First-principles data

zinc-blende CuI, (110) surface plane, 18.9 Å film; PET-OMAD-S (machine-learned potential); surface energy γ: 0.16 J m-2
ordered Cd0.5Zn0.5S0.5Se0.5 in P3m1, (11-20) surface plane, 8.0 Å film; DFT-LDA (remark: doubtful: it includes the strain energy of another functional's geometry); surface energy γ: 0.43 J m-2
Mg5ZnO6 in C2/m, (100) surface, 6.3 Å film; SevenNet-l3i5 (machine-learned potential); surface energy γ: 0.86 J m-2
cubic Ag2O, (111) surface plane, 5.4 Å film; DFT (r2SCAN) (remark: doubtful: it includes the strain energy of another functional's geometry); surface energy γ: 0.65 J m-2